r2SCAN meta-GGA predicts that a (0001) slab of TiNb₂AlB₈ [P6/mmm] has a surface energy per unit area of 1.34 J m⁻².

r²SCAN+rVV10 gives a (101) slab of Ca₅ZnO₆ [C2/m] a surface energy per unit area of 0.88 J m⁻².

r²SCAN+rVV10 predicts that a (112) slab of Sc₃SbS [Pnma] has a surface energy per unit area of 1.31 J m⁻².

r2SCAN meta-GGA gives a (021) slab of Mn₃Fe₉Co [P1] a surface energy per unit area of 2.44 J m⁻².

r²SCAN+U+rVV10 predicts that a (110) slab of Cu₃SiO₄ [Cccm] (another termination) (remark: may be polar) has a surface energy per unit area of 1.42 J m⁻².

r2SCAN meta-GGA gives a (130) slab of YNi₄Pt [Cmmm] a surface energy per unit area of 2.06 J m⁻².

r2SCAN meta-GGA predicts that a (021) slab of YAlC [Cmcm] has a surface energy per unit area of 1.56 J m⁻².

r²SCAN+rVV10 gives the (012) surface of C6O2F4 [P21/c] a surface energy per unit area of 0.19 J m⁻².